With LDA, we obtain for a two-dimensional (2D) nanosheet of BN (boron nitride) (space group P6̄m2) (1L nanosheet) an IP of 6.1 eV.